Simulation summary

La8RhPt5 (I-4) was studied in r2SCAN meta-GGA, where its resistivity times mean free path along worst axis equals 28.0 ×10⁻¹⁶ Ω m².
Within r2SCAN meta-GGA, FeCoP (#189) is found to have a resistivity times mean free path along worst axis of 78.6 ×10⁻¹⁶ Ω m² and a spin polarisation of current of 34 %.
Within r2SCAN meta-GGA, TaFeNi (#74) is found to have a resistivity times mean free path along worst axis of 15.9 ×10⁻¹⁶ Ω m².
MnFe₇ (#139) was studied in r2SCAN meta-GGA, where its resistivity times mean free path along worst axis equals 12.2 ×10⁻¹⁶ Ω m² and its spin polarisation of current equals 56 %.
Within r2SCAN meta-GGA, LaPtZn₄ (#51) is found to have a resistivity times mean free path along worst axis of 22.5 ×10⁻¹⁶ Ω m².
HfZr6Al (P4/mmm) was studied in r2SCAN meta-GGA, where its resistivity times mean free path along worst axis equals 19.7 ×10⁻¹⁶ Ω m².
La2Ir2In (P4/mbm) was studied in r2SCAN meta-GGA, where its resistivity times mean free path along worst axis equals 31.6 ×10⁻¹⁶ Ω m².
VMoRhPt (#47) was studied in r2SCAN meta-GGA, where its resistivity times mean free path along worst axis equals 8.73 ×10⁻¹⁶ Ω m².